First-principles data

| crystal | symmetry | case | theory | calculated band gap [eV] |
|---|---|---|---|---|
| calcite-type ScBO3 | R-3c | +3.6% shear strain between [0001] and [1-100] | GW (G0W0@PBE) | 6.92 |